Simulation summary

Crystal & Symmetry & Case & experiment & Method & Remark & Result \\
\hline
Ga4 S7 Sn1 & Pc & (001) plane strained biaxially by +2%, remaining dimensions unchanged & - & GGA-PBEsol & - & hole conductivity effective mass (directional harmonic mean) 1.518 m_0; E$_{strained}$ − E$_{unstrained}$ 4.234 meV per atom; average in-plane normal stress (+ tensile, − compressive) 1.520 GPa \\
CsKI2O6 & Pm & - & - & r²SCAN & - & hole conductivity effective mass (directional harmonic mean) 0.790 m_0 \\
As1 B2 In2 N3 & P3m1 & - & - & SCAN & - & computed band-gap energy 0.00 eV \\
AlVO4 & I41/amd & - & - & GGA-PBEsol & - & compression modulus 196 GPa \\
Mg1 Pb3 S4 & P4/mmm & (001) plane strained biaxially by +3%, remaining dimensions unchanged & - & r²SCAN & - & electron band mass 0.19 m_0 \\
Re1 Se4 Ti1 & Cmmm & - & - & r2SCAN+rVV10 & doubtful: it includes the strain energy of another functional's geometry & E$_{form}$ -0.52 eV/atom \\
CdHgZn4O6 & P3m1 & - & - & B3LYP & - & V/N 14.0 A^3/atom \\
Al1 Cu4 Sc5 & P4/mmm & - & - & HSE & - & V/N 17.8 A^3/atom \\
RhPt8 & I4/mmm & +1.5% uniaxial strain along [001] & - & WC & - & near-Fermi-level density of states (DOS, window half-width ≈ 0.2 eV) 1.895 states/eV per atom \\
Al4 As2 N1 P1 & P-4m2 & - & - & TASK & - & computed minimum direct energy gap 1.726 eV \\
MgAl2Se4 & R-3m & - & - & r2SCAN+D3(BJ) & - & E$_{form}$ -1.14 eV/atom \\
PbZrN2 & I-42d & - & - & OFR2 & - & computed minimum direct energy gap 0.636 eV \\
Mo1 Se2 Ta2 Te4 & P3m1 & - & - & LDA & - & near-Fermi-level density of states (DOS, window half-width ≈ 0.2 eV) 0.747 states/eV per atom \\
alpha-oxygen (O) & - & (100) plane strained biaxially by -4.5%, remaining dimensions unchanged & - & rVV10 & - & net spin moment 1.00 μB/atom \\
C$_{2}$H$_{4}$N$_{2}$Se$_{2}$ & P2$_{1}$/c & - & - & HSE06+D3(BJ) & - & electron band mass 1.07 m_0 \\
SrPtSn2Ge & I4mm & - & - & PET-OMat-S (machine-learned potential) & - & V/N 25.0 A^3/atom \\
Al3 Mn2 Os1 & P4/mmm & - & - & SevenNet-0 (machine-learned potential) & - & E$_{form}$ -0.34 eV/atom \\
C5 Si4 Ti1 & R3m & [1-100] axis strained by +2%, remaining dimensions unchanged & - & GFN1-xTB (tight binding) & - & electron band mass 1.45 m_0 \\
Fe3CoPdMn & P3m1 & at 10 GPa & - & HSE & - & near-Fermi-level density of states (DOS, window half-width ≈ 0.2 eV) 0.452 states/eV per atom; spin polarization near the Fermi level -50.71 %; largest local magnetic moment (spin contribution) 3.951 Bohr magnetons \\
Ag4 Li1 & Immm & - & - & r2SCAN+rVV10 & - & E$_{form}$ -0.06 eV/atom \\
Na3Mn2BiO6 & C2 & - & - & HSE & - & computed band-gap energy 2.34 eV \\
B2 CoFe & Pm-3m & - & CoFe (phase not stated): band gap 0 eV (metallic, no gap) & HSE & - & computed band-gap energy 0.00 eV \\
S2 Sn1 & Fd-3m & under an applied pressure of 2 GPa & - & HSE & - & V/N 22.6 A^3/atom \\
Hg2 Se3 Sn2 Te1 & Amm2 & - & - & r2SCAN+rVV10 & - & V/N 26.9 A^3/atom \\